Simulation summary

* ordered AlP0.25As0.75 [P3m1], (11-20) surface, 9.9 Å film: r2SCAN meta-GGA ionization potential (IP) 5.8 eV
* MgMnCu2S4 [I-42m], (100) surface, 8.0 Å film: r2SCAN meta-GGA average nearest-neighbor distance ⟨dNN⟩ 2.212 Å, slab thickness d between the centres of the outermost atoms 8.085 Å, shortest nearest-neighbor distance 2.131 Å
* TiWSiC3 [P3m1]: r2SCAN meta-GGA density of states N(E) averaged over approximately EF ± 0.4 eV 0.343 states/eV per atom
* Sn6CuAu2Ni3 [P-31m], (10-10) surface, 12.2 Å film: DFT (PBEsol) density of states N(E) averaged over approximately EF ± 0.2 eV 0.549 states/eV per atom
* Y4CSeS2 [P2/m]: r2SCAN meta-GGA density of states N(E) averaged over approximately EF ± 0.4 eV 0.275 states/eV per atom
* Ni2TiTe3 [P21/m], neutral tellurium monovacancy (next to 3 Ni and 1 Ti), 24-atom cell: rVV10 density of states N(E) averaged over approximately EF ± 0.4 eV 0.852 states/eV per atom
* VSe2 [P63/mmc], 2D sheet, 2 layers: r2SCAN+D3(BJ) magnetic moment per atom 0.3 μB per atom
* monoclinic NbAlO4, manganese substituting for aluminum, 1 in 6: HSE12s calculated largest energy gap near the Fermi level 4.143 eV, calculated gap between the highest occupied and lowest unoccupied levels 4.143 eV, total magnetic moment per cell 4 μB, largest atomic spin magnetic moment 3.514 μB
* NbW3Ta [Fmm2]: HSE06 hybrid DFT density of states N(E) averaged over approximately EF ± 0.4 eV 0.508 states/eV per atom
* GaTi7N2 [Fm-3m], hydrogen substituting for nitrogen, 1 in 8: r2SCAN+D3(BJ)-ATM (remark: doubtful: the average over energy may be far from the value at the Fermi level itself, and can even change the other way) density of states N(E) averaged over approximately EF ± 0.4 eV 0.820 states/eV per atom
* In5Se [Cm], (010) surface, 7.7 Å film: SOGGA (remark: doubtful: the cells may differ in a second way, such as a distortion that only some of them made, so their differences needn't come from the stated change) density of states N(E) averaged over approximately EF ± 0.2 eV 0.324 states/eV per atom
* CoRuScP2 [I-4m2]: DFT (PBEsol) V/N 13 Å³/atom
* Ag2SeO4 [Fddd], Li substituting for Ag, 1 in 8: r2SCAN meta-GGA ΔE_sub -3.2 eV
* ZnAgY4 [P4/mmm], (110) surface, 7.5 Å film: DFT (PBEsol) E_surf 1.0 J/m²
* AgTi7C8 [Fmmm], close pair: HSEsol (remark: doubtful: it includes the strain energy of another functional's geometry) pair association energy (negative favors association) -0.037 eV
* BaSr2Sc2O6 [I4/mmm], (101) surface, 12.0 Å film: DFT (PBEsol) ionization potential (IP) 4.4 eV